DFT results

Eu2SeTe (space group P4/mmm); PBEsol; D(E) averaged from about 0.4 eV below to about 0.4 eV above EF 0.923 states/eV per atom; near-EF spin polarization 81.23 %; highest spin magnetic moment among all atomic sites 6.589 Bohr magnetons
NiAs-type molybdenum mononitride; PBE; D(E) averaged from about 0.4 eV below to about 0.4 eV above EF 0.491 states/eV per atom
Ni2BC (space group Pmma, no. 51), 1/1 SL; rSCAN; D(E) averaged from about 0.4 eV below to about 0.4 eV above EF 0.407 states/eV per atom
WTaGeSi3 (space group Cm, no. 8); PBE; D(E) averaged from about 0.4 eV below to about 0.4 eV above EF 0.241 states/eV per atom